Simulation summary

Crystal & Symmetry & System & Method & Remark & Mean electron effective mass [m_e] & lab value \\
\hline
In$_{2}$Si$_{4}$O$_{11}$ & P-1, No. 2 & - & rev-vdW-DF2 & - & 0.57 & - \\
Cs$_{2}$PuCl$_{6}$ & P-3m1, No. 164 & - & PBEsol+SOC & doubtful: the gap is so narrow that the bands may be inverted & 5.73 & - \\
NaBaHgBi & F-43m, No. 216 & (111) plane strained biaxially by +0.5% & PBEsol & - & 0.15 & - \\
SnC$_{2}$N$_{2}$Se$_{2}$ & P-1, No. 2 & - & rev-vdW-DF2 & - & 1.18 & - \\
O & Cmme, No. 67 & - & r2SCAN+D3(BJ) & - & 0.66 & - \\
Tl4CdHgSi2Te8 & P-42m & - & LDA & - & 0.16 & - \\
cubic AgTaO$_{3}$ & - & - & HSE06 & doubtful & 0.37 & - \\
In$_{2}$AlPAs$_{2}$ & Pm, No. 6 & - & r2SCAN & - & 0.07 & - \\
CdS & I-4m2, No. 119 & at the lattice parameters of MnS & HSE03 & - & 0.17 & unstrained CdS (phase not stated): electron mass 0.21 m_e (weighted average over directions) \\
Kr & Fm-3m, No. 225 & at p = 6 GPa & LDA & - & 0.34 & Kr (solid, Fm-3m) at ambient pressure: electron mass 0.5 m_e (from Wannier series of methyl iodide impurity, impurity absorption spectra) \\
BaCa2Sc4O9 & R-3m & - & PBEsol & - & 0.61 & - \\
RuIn$_{3}$ & P4$_{2}$/mnm, No. 136 & - & HSE06 & - & 0.64 & - \\
Mg$_{3}$In$_{2}$O$_{6}$ & R3m, No. 160 & - & LMBJ & - & 0.55 & - \\
BeCdHgSe3 & P3m1 & +0.5% biaxial strain in the (0001) plane & HSE06 & - & 0.11 & - \\
SiC$_{2}$N$_{4}$ & Pn-3m, No. 224 & +3% (001) biaxial strain, out-of-plane dimension fixed & HSE06 & - & 1.11 & - \\
CdSnP$_{2}$ chalcopyrite & - & [110]–[001] shear strain: +3.6% & LDA & doubtful: the gap is so narrow that the bands may be inverted & 0.03 & unstrained CdSnP2 (chalcopyrite, I-42d): electron mass 0.036 m_e (300 K) \\